compound & space group & theory & result \\
\hline
Zr$_{6}$AuP$_{2}$ & P-62m, hexagonal & PET-OMat-S (machine-learned potential) & elastic constant C44 56.24 GPa; Poisson's ratio (Hill average) 0.338; longitudinal speed of sound in a polycrystal 4.985 km/s; transverse speed of sound in a polycrystal 2.464 km/s; elastic Debye temperature 304.7 K \\
La2RhAuC & P4/mmm & PET-MAD-S 1.6 (machine-learned potential) & elastic constant C44 17.91 GPa; Poisson's ratio (Hill average) 0.344; longitudinal speed of sound in a polycrystal 4.090 km/s; transverse speed of sound in a polycrystal 1.995 km/s; elastic Debye temperature 237.8 K \\
HfZr$_{3}$Au$_{2}$ & P4mm, tetragonal & PET-OMat-S (machine-learned potential) & elastic constant C44 69.53 GPa; Poisson's ratio (Hill average) 0.331; longitudinal speed of sound in a polycrystal 3.967 km/s; transverse speed of sound in a polycrystal 1.992 km/s; elastic Debye temperature 240.7 K \\
TeAsBr & P3m1, trigonal & PET-MAD-S 1.6+D3(BJ) (machine-learned potential) & elastic constant C44 12.61 GPa; Poisson's ratio (Hill average) 0.231 \\